intermetallic MgAg$_{2}$Au (No. 123) by DFT (r2SCAN) → N(E$_{F}$) 0.27 per eV per atom
intermetallic Nb$_{3}$V$_{3}$Rh$_{2}$ (No. 25) by DFT (r2SCAN) → N(E$_{F}$) 0.60 per eV per atom
calcium cobalt ruthenium silicide (CaCoRuSi$_{2}$) (No. 119) by DFT (r2SCAN) → N(E$_{F}$) 0.55 per eV per atom
ScMg2Zn3 (P4/mmm) by DFT (r2SCAN) → N(E$_{F}$) 0.41 per eV per atom
Ti4TaMn5 (P4/mmm) by DFT (r2SCAN) → N(E$_{F}$) 0.71 per eV per atom
intermetallic BaCa$_{2}$Ga (No. 63) by DFT (r2SCAN) → N(E$_{F}$) 0.16 per eV per atom
Ca8MgPd2 (C2/m) by DFT (r2SCAN) → N(E$_{F}$) 0.83 per eV per atom
RaHg5 (P6/mmm) by DFT (r2SCAN) → N(E$_{F}$) 0.35 per eV per atom
intermetallic Y$_{2}$PtAl$_{6}$ (No. 164) by DFT (r2SCAN) → N(E$_{F}$) 0.42 per eV per atom
yttrium palladium phosphide (YPd$_{6}$P$_{4}$) (No. 187) by DFT (r2SCAN) → N(E$_{F}$) 0.36 per eV per atom
intermetallic Sr$_{2}$NiCuAl$_{4}$ (No. 38) by DFT (r2SCAN) → N(E$_{F}$) 0.46 per eV per atom
intermetallic ZrFe$_{4}$Pd (No. 216) by DFT (r2SCAN) → N(E$_{F}$) 0.87 per eV per atom
LaIrAl4 (Cmcm) by DFT (r2SCAN) → N(E$_{F}$) 0.33 per eV per atom
scandium indium zirconium selenide (Sc$_{3}$In$_{3}$ZrSe$_{8}$) (No. 166) by r²SCAN+rVV10 → N(E$_{F}$) 0.021 per eV per atom
intermetallic Fe$_{7}$Al$_{2}$ (No. 164) by DFT (r2SCAN) → N(E$_{F}$) 0.54 per eV per atom
ZrPt2Cu (P4/mmm) by DFT (r2SCAN) → N(E$_{F}$) 0.25 per eV per atom
calcium copper phosphide (CaCuP) (No. 194) by DFT (r2SCAN) → N(E$_{F}$) 0.037 per eV per atom
WMnPt2 (P4/mmm) by DFT (r2SCAN) → N(E$_{F}$) 0.58 per eV per atom
Hf3Fe (Immm) by DFT (r2SCAN) → N(E$_{F}$) 0.66 per eV per atom
intermetallic Y$_{3}$Al$_{5}$ (No. 62) by DFT (r2SCAN) → N(E$_{F}$) 0.52 per eV per atom
intermetallic YSc$_{4}$Pd$_{5}$ (No. 123) by DFT (r2SCAN) → N(E$_{F}$) 0.52 per eV per atom
intermetallic Hf$_{2}$Co$_{3}$Ni$_{4}$ (No. 69) by DFT (r2SCAN) → N(E$_{F}$) 0.70 per eV per atom
SrPd4Ag8 (I4/mmm) by DFT (r2SCAN) → N(E$_{F}$) 0.28 per eV per atom
intermetallic Ba$_{2}$Ag$_{6}$Ga$_{3}$ (No. 189) by DFT (r2SCAN) → N(E$_{F}$) 0.65 per eV per atom